| compound | symmetry | theory | result |
|---|---|---|---|
| SrAgZn | Pnma | DFT (r2SCAN) | Zn-site Vzz 1.86 ×10²¹ V/m²; quadrupole asymmetry parameter for zinc 0.48; Zn quadrupolar coupling constant CQ (absolute value) 5.50 MHz; max. NQR freq. (Zn) 1.58 MHz |
| Cr6GaAs | R-3, No. 148 | DFT (r2SCAN) | Cr-site Vzz 2.24 ×10²¹ V/m²; quadrupole asymmetry parameter for chromium 0.80; Cr quadrupolar coupling constant CQ (absolute value) 8.11 MHz; max. NQR freq. (Cr) 4.47 MHz; Ga-site Vzz 5.04 ×10²¹ V/m²; quadrupole asymmetry parameter for gallium 0.00 |
| CaMgMnF6 | P-31c, No. 163 | r2SCAN+U | F-site Vzz 5.18 ×10²¹ V/m²; quadrupole asymmetry parameter for fluorine 0.75 |
| GdRh2Si2 | I4/mmm, No. 139 | DFT (r2SCAN) | Si-site Vzz 1.04 ×10²¹ V/m²; quadrupole asymmetry parameter for silicon 0.00 |
| ScPd5P | P4/mmm, No. 123 | DFT (r2SCAN) | Sc-site Vzz -0.02 ×10²¹ V/m²; P-site Vzz 1.29 ×10²¹ V/m²; quadrupole asymmetry parameter for phosphorus 0.00 |
| Sr2Au2SbAs | P-6m2, No. 187 | r2SCAN+rVV10 | Sr-site Vzz 0.10 ×10²¹ V/m²; quadrupole asymmetry parameter for strontium 0.00; Sr quadrupolar coupling constant CQ (absolute value) 0.724 MHz; max. NQR freq. (Sr) 0.121 MHz; Sb-site Vzz -18.0 ×10²¹ V/m²; quadrupole asymmetry parameter for antimony 0.00 |
| Ag6MnCl12 | R-3 | r2SCAN+U+rVV10 | Ag-site Vzz -1.75 ×10²¹ V/m²; quadrupole asymmetry parameter for silver 0.69; Mn-site Vzz -0.08 ×10²¹ V/m²; quadrupole asymmetry parameter for manganese 0.00; Mn quadrupolar coupling constant CQ (absolute value) 0.623 MHz; max. NQR freq. (Mn) 0.187 MHz |
| AgZn11Ga17 | Cm | DFT (r2SCAN) | Ag-site Vzz -2.35 ×10²¹ V/m²; quadrupole asymmetry parameter for silver 0.44 |
| PrMo6Se8 | R-3 | DFT (r2SCAN) | Mo-site Vzz -3.39 ×10²¹ V/m²; quadrupole asymmetry parameter for molybdenum 0.57; Mo quadrupolar coupling constant CQ (absolute value) 1.80 MHz; max. NQR freq. (Mo) 0.512 MHz |
| Cs2CdPH | P21/m | r2SCAN+rVV10 | Cd-site Vzz 29.3 ×10²¹ V/m²; quadrupole asymmetry parameter for cadmium 0.30; P-site Vzz 3.41 ×10²¹ V/m²; quadrupole asymmetry parameter for phosphorus 0.78; H-site Vzz 0.43 ×10²¹ V/m²; quadrupole asymmetry parameter for hydrogen 0.11 |
| BeCdSi2P4 | I-4, No. 82 | DFT (r2SCAN) | P-site Vzz -5.63 ×10²¹ V/m²; quadrupole asymmetry parameter for phosphorus 0.98 |
| Y2ZrGa9 | P4/mmm | DFT (r2SCAN) | Y-site Vzz 1.39 ×10²¹ V/m²; quadrupole asymmetry parameter for yttrium 0.00; Zr-site Vzz -3.27 ×10²¹ V/m²; quadrupole asymmetry parameter for zirconium 0.00; Zr quadrupolar coupling constant CQ (absolute value) 13.9 MHz; max. NQR freq. (Zr) 4.17 MHz |
| KGaCl3 | P2_1/c, No. 14 | r2SCAN+rVV10 | K-site Vzz 1.16 ×10²¹ V/m²; quadrupole asymmetry parameter for potassium 0.99; K quadrupolar coupling constant CQ (absolute value) 1.68 MHz; max. NQR freq. (K) 0.970 MHz; Ga-site Vzz -9.53 ×10²¹ V/m²; quadrupole asymmetry parameter for gallium 0.25 |
| La3MgPt8 | R3m | DFT (r2SCAN) | Mg-site Vzz -0.56 ×10²¹ V/m²; quadrupole asymmetry parameter for magnesium 0.00; Mg quadrupolar coupling constant CQ (absolute value) 2.71 MHz; max. NQR freq. (Mg) 0.813 MHz |
| La4PSeS2 | P2/m, No. 10 | r2SCAN+rVV10 | P-site Vzz -0.32 ×10²¹ V/m²; quadrupole asymmetry parameter for phosphorus 0.56; Se-site Vzz -1.25 ×10²¹ V/m²; quadrupole asymmetry parameter for selenium 0.69 |
| C6H14N4O2 | C2/c, No. 15 | r2SCAN+rVV10 | O-site Vzz 12.0 ×10²¹ V/m²; quadrupole asymmetry parameter for oxygen 0.99; O quadrupolar coupling constant CQ (absolute value) 7.45 MHz; max. NQR freq. (O) 1.97 MHz |
| C10H11NO2 | P2_1, No. 4 | r2SCAN+rVV10 | N-site Vzz -7.92 ×10²¹ V/m²; quadrupole asymmetry parameter for nitrogen 0.07; N quadrupolar coupling constant CQ (absolute value) 3.91 MHz; max. NQR freq. (N) 3.00 MHz |
| Ca3Ni | Cmcm, No. 63 | r2SCAN+rVV10 | Ni-site Vzz -1.55 ×10²¹ V/m²; quadrupole asymmetry parameter for nickel 0.83; Ni quadrupolar coupling constant CQ (absolute value) 6.08 MHz; max. NQR freq. (Ni) 3.37 MHz |
| SrLaPtAu | Amm2, No. 38 | DFT (r2SCAN) | Sr-site Vzz 1.32 ×10²¹ V/m²; quadrupole asymmetry parameter for strontium 0.50; Sr quadrupolar coupling constant CQ (absolute value) 9.74 MHz; max. NQR freq. (Sr) 1.59 MHz; La-site Vzz 5.03 ×10²¹ V/m²; quadrupole asymmetry parameter for lanthanum 0.72 |
| RaPb2AtF5 | P4/nmm, No. 129 | DFT (r2SCAN) | Ra-site Vzz -2.29 ×10²¹ V/m²; quadrupole asymmetry parameter for radium 0.00; At-site Vzz 1.20 ×10²¹ V/m²; quadrupole asymmetry parameter for astatine 0.00 |
| Mg6ZnSn | Amm2, No. 38 | DFT (r2SCAN) | Zn-site Vzz 2.55 ×10²¹ V/m²; quadrupole asymmetry parameter for zinc 0.16; Zn quadrupolar coupling constant CQ (absolute value) 7.53 MHz; max. NQR freq. (Zn) 2.25 MHz; Sn-site Vzz 4.60 ×10²¹ V/m²; quadrupole asymmetry parameter for tin 0.42 |
| Mg5Pd2AuIn2 | P4/mbm, No. 127 | DFT (r2SCAN) | Pd-site Vzz -4.87 ×10²¹ V/m²; quadrupole asymmetry parameter for palladium 0.86; Pd quadrupolar coupling constant CQ (absolute value) 77.7 MHz; max. NQR freq. (Pd) 21.0 MHz; In-site Vzz 4.97 ×10²¹ V/m²; quadrupole asymmetry parameter for indium 0.66 |
| SrLaGa | Pnma, No. 62 | DFT (r2SCAN) | Sr-site Vzz -1.48 ×10²¹ V/m²; quadrupole asymmetry parameter for strontium 0.64; Sr quadrupolar coupling constant CQ (absolute value) 10.9 MHz; max. NQR freq. (Sr) 1.75 MHz; La-site Vzz 7.56 ×10²¹ V/m²; quadrupole asymmetry parameter for lanthanum 0.24 |
| Ca2Co2RhIr2B4 | Fmmm | DFT (r2SCAN) | Ca-site Vzz -2.69 ×10²¹ V/m²; quadrupole asymmetry parameter for calcium 0.69; Ca quadrupolar coupling constant CQ (absolute value) 2.66 MHz; max. NQR freq. (Ca) 0.541 MHz; Co-site Vzz -3.06 ×10²¹ V/m²; quadrupole asymmetry parameter for cobalt 0.93 |
| Yb2O2(CN2) | P-3m1, No. 164 | DFT (r2SCAN) | C-site Vzz -4.18 ×10²¹ V/m²; quadrupole asymmetry parameter for carbon 0.00; O-site Vzz -0.78 ×10²¹ V/m²; quadrupole asymmetry parameter for oxygen 0.00; O quadrupolar coupling constant CQ (absolute value) 0.482 MHz; max. NQR freq. (O) 0.145 MHz |
| Zr4MnGa3 | Pmm2, No. 25 | DFT (r2SCAN) | Mn-site Vzz 3.41 ×10²¹ V/m²; quadrupole asymmetry parameter for manganese 0.96; Mn quadrupolar coupling constant CQ (absolute value) 27.2 MHz; max. NQR freq. (Mn) 7.24 MHz |
| SrSiH | R-3m | DFT (r2SCAN) | Sr-site Vzz 0.96 ×10²¹ V/m²; quadrupole asymmetry parameter for strontium 0.00; Sr quadrupolar coupling constant CQ (absolute value) 7.09 MHz; max. NQR freq. (Sr) 1.18 MHz; Si-site Vzz -2.98 ×10²¹ V/m²; quadrupole asymmetry parameter for silicon 0.00 |
| W2Fe5AlB2 | P4/mbm, No. 127 | DFT (r2SCAN) | W-site Vzz -18.1 ×10²¹ V/m²; quadrupole asymmetry parameter for tungsten 0.98; Al-site Vzz -0.10 ×10²¹ V/m²; quadrupole asymmetry parameter for aluminum 0.00; Al quadrupolar coupling constant CQ (absolute value) 0.337 MHz; max. NQR freq. (Al) 0.101 MHz |
| Ni8PdP2 | P-1, No. 2 | DFT (r2SCAN) | P-site Vzz -1.28 ×10²¹ V/m²; quadrupole asymmetry parameter for phosphorus 0.29 |
| Ba3NpTi2O9 | P-3m1 | r2SCAN+U | Ti-site Vzz 0.25 ×10²¹ V/m²; quadrupole asymmetry parameter for titanium 0.00; Ti quadrupolar coupling constant CQ (absolute value) 1.52 MHz; max. NQR freq. (Ti) 0.326 MHz |
| YMnGa4 | Cmcm, No. 63 | DFT (r2SCAN) | Y-site Vzz -1.91 ×10²¹ V/m²; quadrupole asymmetry parameter for yttrium 0.46; Mn-site Vzz -3.21 ×10²¹ V/m²; quadrupole asymmetry parameter for manganese 0.24; Mn quadrupolar coupling constant CQ (absolute value) 25.7 MHz; max. NQR freq. (Mn) 7.61 MHz |
| KOCN | R3m, No. 160 | DFT (r2SCAN) | O-site Vzz 11.5 ×10²¹ V/m²; quadrupole asymmetry parameter for oxygen 0.00; O quadrupolar coupling constant CQ (absolute value) 7.11 MHz; max. NQR freq. (O) 2.13 MHz; N-site Vzz -1.24 ×10²¹ V/m²; quadrupole asymmetry parameter for nitrogen 0.00 |